tetragonal Ba6AlGaO10 (space group #121) by r2SCAN -> density of states within about 0.4 eV of the Fermi energy 0.893 states/eV per atom, maximum zone-centre vibrational frequency of the computational cell 737.5 cm^-1, alloy formation enthalpy from the I4/mcm parent compounds Ba3AlO5 and Ba3GaO5 0.433 meV per atom
trigonal Ba2SeH2 (space group #164), under 8 GPa by r2SCAN -> change in cell volume -16.21 %